DFT results

Task: estimate the GGA-PBEsol result for a V_Mn[0] center in K4MnBr6 [No. 167] (44-atom supercell).
Answer: total spin magnetic moment of the cell 13 μB and maximum spin magnetic moment on a single atom 4.186 μB

Task: estimate the RS-DDH result for a Nb_W center in ordered W0.5Mo0.5SeTe [No. 164] (1 of 6 replaced) (remark: doubtful).
Answer: total spin magnetic moment of the cell 0.500 μB and maximum spin magnetic moment on a single atom 0.109 μB

Task: estimate the GGA-PBEsol result for a Nb_Bi center in rhombohedral Ba2BiTaO6 (1 of 4 replaced).
Answer: total spin magnetic moment of the cell 2 μB

Task: estimate the GGA-PBEsol result for an Ag_Sr center in SrWO4 [No. 15] (1 of 4 replaced).
Answer: total spin magnetic moment of the cell 1 μB and maximum spin magnetic moment on a single atom 0.391 μB

Task: estimate the GGA-PBEsol result for a V_Sc[0] center in ordered Sc0.5In0.25Ga0.25N [No. 47] (32-atom supercell) (remark: doubtful: the moment doesn't fit the electron count, so bands are partly filled on this k-mesh).
Answer: total spin magnetic moment of the cell 1.589 μB and maximum spin magnetic moment on a single atom 0.214 μB

Task: estimate the r²SCAN result for a Se_F center in RbH2OF [No. 62] (1 of 8 replaced).
Answer: total spin magnetic moment of the cell 1 μB and maximum spin magnetic moment on a single atom 0.479 μB

Q: What does r²SCAN+D3(BJ) give for an In_P[0] center (site 1 of 4) in ordered In0.25Al0.75P [No. 6] (32-atom supercell)?
A: The total spin magnetic moment of the cell is 2 μB and the maximum spin magnetic moment on a single atom is 0.245 μB.

Task: estimate the r²SCAN+rVV10 result for an As_O center (site 5 of 5) in Ba2NiTe4O10Cl2 [No. 2] (1 of 20 replaced).
Answer: total spin magnetic moment of the cell 3 μB and maximum spin magnetic moment on a single atom 1.639 μB

Task: estimate the HSE result for a neutral Fe vacancy in LiSr4Fe3O12 [Im-3m] (40-atom cell).
Answer: total spin magnetic moment of the cell 19.02 μB and maximum spin magnetic moment on a single atom 3.003 μB

Task: estimate the r²SCAN result for a neutral Ga vacancy (site 2 of 3) in Sc4InGa3N8 [P3m1] (48-atom cell).
Answer: total spin magnetic moment of the cell 3 μB and maximum spin magnetic moment on a single atom 0.626 μB

Q: What does GGA-PBEsol give for a Ga_Ge center in Y2GeMoO8 [No. 82] (1 of 4 replaced)?
A: The total spin magnetic moment of the cell is 1 μB and the maximum spin magnetic moment on a single atom is 0.061 μB.

Q: What does r²SCAN+D3(BJ) give for a Se_I center (5-fold site) in CsCaI3 [No. 63] (1 of 18 replaced)?
A: The total spin magnetic moment of the cell is 1 μB and the maximum spin magnetic moment on a single atom is 0.714 μB.

Q: What does r²SCAN give for a Cu_Sn center in ilmenite CdSnO3 [No. 148] (1 of 8 replaced)?
A: The total spin magnetic moment of the cell is 1 μB and the maximum spin magnetic moment on a single atom is 0.583 μB.

Q: What does r²SCAN+D3(BJ) give for a V_Ga[0] center (site 2 of 2) in ordered In0.625Ga0.25Al0.125N [No. 156] (48-atom supercell)?
A: The total spin magnetic moment of the cell is 3 μB and the maximum spin magnetic moment on a single atom is 0.625 μB.

Q: What does HSE give for Ca substituting for Ga in rock-salt GaN [Fm-3m] (1 in 16) (remark: doubtful)?
A: The total spin magnetic moment of the cell is 0.500 μB and the maximum spin magnetic moment on a single atom is 0.044 μB.

Task: estimate the r²SCAN result for a V_In[0] center (site 1 of 3) in In5GaN6 [No. 146] (24-atom supercell).
Answer: total spin magnetic moment of the cell 3.001 μB and maximum spin magnetic moment on a single atom 0.591 μB

Q: What does r²SCAN+D3(BJ) give for a vanadium atom occupying a Te lattice site in Na2SiTeO6 [No. 146] (1 of 4 replaced)?
A: The total spin magnetic moment of the cell is 1 μB and the maximum spin magnetic moment on a single atom is 0.162 μB.

Task: estimate the GGA-PBEsol result for a Cd_Ge center in alpha-cristobalite GeO2 [No. 92] (6.25% Cd substitution).
Answer: total spin magnetic moment of the cell 2 μB and maximum spin magnetic moment on a single atom 0.350 μB

Q: What does GGA-PBEsol give for a V_Ti[0] center in CaIn2TiO6 [No. 146] (40-atom supercell)?
A: The total spin magnetic moment of the cell is 4 μB and the maximum spin magnetic moment on a single atom is 0.548 μB.

Q: What does PBEsol+SOC give for As substituting for O (site 3 of 5) in monoclinic Gd2O3 [C2/m] (1 in 18) (remark: doubtful)?
A: The total spin magnetic moment of the cell is 82.46 μB, the maximum spin magnetic moment on a single atom is 6.744 μB and the maximum absolute site-resolved orbital moment m_orb is 0.046 μB.

Task: estimate the EV93 result for a Cu_i[0] center in LiSc2BiO6 [No. 146] (40-atom supercell).
Answer: total spin magnetic moment of the cell 1 μB and maximum spin magnetic moment on a single atom 0.583 μB

Task: estimate the r²SCAN+D3(BJ) result for Sn substituting for B in CuBC4N4 [P-43m] (1 in 4).
Answer: total spin magnetic moment of the cell 1 μB and maximum spin magnetic moment on a single atom 0.039 μB

Q: What does r²SCAN give for a Zn_Nb center in ilmenite-type LiNbO3 (12.5% Zn substitution)?
A: The total spin magnetic moment of the cell is 3 μB and the maximum spin magnetic moment on a single atom is 0.611 μB.

Task: estimate the HSEsol result for a Cl_S center (next to 4 Cd) in ordered Cd0.5Zn0.5S0.5Se0.5 [No. 156] (25% Cl substitution) (remark: doubtful).
Answer: total spin magnetic moment of the cell 0.125 μB and maximum spin magnetic moment on a single atom 0.043 μB